Task: estimate the PBEsol result for anti-site disordering in YAl (No. 63) (LRO parameter 0.75, ordered = 1, random = 0) (remark: even the perfect host changes shape in PBEsol, so it may not keep this structure; the lattice partly rebuilt itself on relaxing; a cell changed shape, which a film might not allow).
Answer: shortest distance from Al to the nearest Al 2.53 Å, shortest distance from Al to the nearest Y 2.84 Å and shortest distance from Y to the nearest Y 2.98 Å